Simulation summary

PdAg<sub>5</sub> [Cmmm, #65], (010)-oriented surface, 12.0 Å film / HSE06 / WF 4.20 eV
BaSrF2 [R-3m], (11-20) surface, 11.0 Å film / r2SCAN / WF 2.17 eV
Sr<sub>3</sub>Al<sub>2</sub>SnGe [Imm2, #44], (100)-oriented surface, 8.7 Å film / HSE06 / WF 3.34 eV
SnTe<sub>5</sub>, (100) thin film, about 11 Å thick, with S for the outermost Te / LDA / WF 5.88 eV
Sr3Ga4 [Immm], (100) surface, 10.7 Å film / r2SCAN / WF 3.01 eV
Ti2ZrMoTe8, sheet / HSE06 (remark: doubtful: this k-mesh is coarse for a metal) / WF 5.10 eV
Mg2NbIr [F-43m], (110) surface, 9.0 Å film / r2SCAN / WF 3.97 eV
PtSn4-type IrSn<sub>4</sub>, (010)-oriented surface, 23.0 Å film / HSE06 / WF 4.48 eV
HgTl [Pm-3m, #221], (110)-oriented surface, 5.3 Å film / vdW-DF / WF 3.17 eV
CoPt3Ni3, (010) film, about 7 Å thick (on the ordered crystal's own axes), with Ru for the outermost Pt / HSEsol (remark: doubtful) / WF 4.79 eV
ZrNi<sub>3</sub>Ge<sub>2</sub> [P6<sub>3</sub>/mmc, #194], (10-10)-oriented surface, 6.8 Å film / r2SCAN / WF 4.64 eV
Hf3TiTe8 [R-3m], sheet, 2 layers / MS-B86bl / WF 4.78 eV
Hf4NbC5 [I4/m], (100) surface, 7.2 Å film / r2SCAN+SOC / WF 3.23 eV
BaPdSi3 [I4mm], (100) surface, 6.6 Å film / HSE06 / WF 3.60 eV
FePdNi4 [C2/m], (110) surface, 12.8 Å film / HSE06 / WF 4.37 eV
CrMn<sub>2</sub>Co [P4/mmm, #123], (110)-oriented surface, 8.1 Å film / r2SCAN (remark: doubtful) / WF 4.74 eV
SrPtAgGa<sub>2</sub> [P4/nmm, #129], (100)-oriented surface, 6.6 Å film / HSE12s / WF 3.62 eV
TiMoSe<sub>4</sub> [C2/m, #12], isolated sheet, 2 layers / MS1 / WF 5.75 eV
LiTaCoAl [F-43m, #216], (110)-oriented surface, 4.2 Å film / PBEsol / WF 3.39 eV
Zr<sub>2</sub>Ge, (100) thin film, about 8 Å thick, with Sn for the outermost Ge / GAM / WF 3.72 eV
ScPtSn [F-43m, #216], (110)-oriented surface, 11.2 Å film / HSE06 / WF 3.92 eV
Mo2S2SeTe, P substituting for S (site 1 of 2) in a sheet, 1 in 12 / r2SCAN (remark: doubtful) / WF 5.21 eV
Ni<sub>3</sub>Sb<sub>2</sub>As<sub>2</sub> [P2<sub>1</sub>/c, #14], (010)-oriented surface, 15.9 Å film / LDA / WF 4.88 eV
PtAuAg<sub>2</sub> [R-3m, #166], (11-20)-oriented surface, 7.0 Å film / PBEsol / WF 4.68 eV